Calculated properties

| Crystal | Space group | System | Functional | Remark | Result | experiment |
|---|---|---|---|---|---|---|
| Ge2SiC | P-4m2 | +1% biaxial strain in the (100) plane | DFT (PBEsol) | - | density of states within about 0.2 eV of the Fermi level 0.082 states/eV per atom; energy relative to the unstrained cell 2.300 meV/atom; mean in-plane stress, positive in tension 2.383 GPa | - |
| NbSnSe2Te2 | No. 10 | -1.5% biaxial strain parallel to (001) | PBE+D3(BJ) | - | density of states within about 0.2 eV of the Fermi level 0.428 states/eV per atom; energy relative to the unstrained cell 3.306 meV/atom; mean in-plane stress, positive in tension -1.284 GPa | - |
| L12 Fe3Pt | No. 221 | - | revPBE | - | density of states within about 0.2 eV of the Fermi level 1.124 states/eV per atom; mean Fermi velocity 3.036 10⁵ m/s; spin polarisation near the Fermi level -69.57 %; largest spin moment on one atom 2.781 μB | ordered moment 2.7 μB (ordered fcc, for Fe) |
| HfCoGa | No. 189 | - | DFT-LDA | - | density of states within about 0.2 eV of the Fermi level 0.673 states/eV per atom | - |
| SrZrPd4Si4 | No. 99 | - | DFT (PBEsol) | - | density of states within about 0.2 eV of the Fermi level 0.531 states/eV per atom | - |
| PtNiGe2 | Pmc21 | -1.2% uniaxial strain along [010] | PBE+SOC | - | density of states within about 0.2 eV of the Fermi level 0.271 states/eV per atom | - |
| Al2NAs | No. 160 | - | DFT (PBE) | - | density of states within about 0.2 eV of the Fermi level 0.163 states/eV per atom; mean Fermi velocity 4.499 10⁵ m/s | - |
| TiCoTe4 | P2/m | - | DFT (PBE) | - | density of states within about 0.2 eV of the Fermi level 0.533 states/eV per atom | - |
| Cu2GaAl2 | No. 156 | external pressure of 4 GPa | DFT (PBEsol) | - | density of states within about 0.2 eV of the Fermi level 0.281 states/eV per atom | - |
| TiNi | No. 187 | external pressure of 7.5 GPa | DFT-LDA | - | density of states within about 0.2 eV of the Fermi level 1.214 states/eV per atom; mean Fermi velocity 2.557 10⁵ m/s | - |
| MgCuO2 | No. 38 | using the MgSnO2 cell parameters | DFT-LDA | - | density of states within about 0.2 eV of the Fermi level 0.745 states/eV per atom; mean Fermi velocity 2.149 10⁵ m/s; largest spin moment on one atom 0.001 μB | - |
| Pt2PdSi | No. 11 | using the Pt2GeSi cell parameters | r²SCAN+rVV10 | - | density of states within about 0.2 eV of the Fermi level 0.439 states/eV per atom | - |
| CaLaBi2O6 | No. 225 | using the CaLaTi2O6 cell parameters | optB88-vdW | doubtful | density of states within about 0.2 eV of the Fermi level 0.696 states/eV per atom | - |
| Ge5Si2C3 | Cm | - | DFT-LDA | - | density of states within about 0.2 eV of the Fermi level 0.284 states/eV per atom | - |
| ω-Zr | P6/mmm | - | SCAN | - | density of states within about 0.2 eV of the Fermi level 0.928 states/eV per atom; mean Fermi velocity 3.401 10⁵ m/s | - |
| MoSi | Cmmm | - | DFT (PBEsol) | - | density of states within about 0.2 eV of the Fermi level 0.708 states/eV per atom | - |